{"formula": "BiWN3", "sg": "R3c", "xc": "PET-OMat-S (machine-learned potential)", "heat of formation [eV atom⁻¹]": 0.07}
{"formula": "rhombohedral zinc germanium arsenide", "sg": "R3m", "expt.": "ZnGeAs2 (I-42d): formation enthalpy = -73.2 kJ/mol", "xc": "DFT-PBEsol", "heat of formation [eV atom⁻¹]": -0.07}
{"formula": "monoclinic AlLaNi", "sg": "C2/m", "xc": "DFT-HSE06", "heat of formation [eV atom⁻¹]": -0.58}
{"formula": "LuNbO4", "sg": "I41/amd", "xc": "MACE-MPA-0+D3(BJ) (machine-learned potential)", "heat of formation [eV atom⁻¹]": -3.21}
{"formula": "cubic MnRh2S4", "sg": "Fd-3m", "xc": "vdW-DF2", "heat of formation [eV atom⁻¹]": -0.67}
{"formula": "tetragonal Cu2PtSc2", "sg": "I4/mmm", "xc": "PET-MAD-S 1.6 (machine-learned potential)", "heat of formation [eV atom⁻¹]": -0.70}
{"formula": "hexagonal AlC2SiTi4", "sg": "P-6m2", "xc": "DFT-PBEsol", "heat of formation [eV atom⁻¹]": -0.83}
{"formula": "tetragonal FeO4Rb3", "sg": "I4/mmm", "xc": "DFT-HSE06", "heat of formation [eV atom⁻¹]": -1.18}